Within r²SCAN, Sn29Si5 (F-43m) is found to have a ΔHf of 0.10 eV per atom.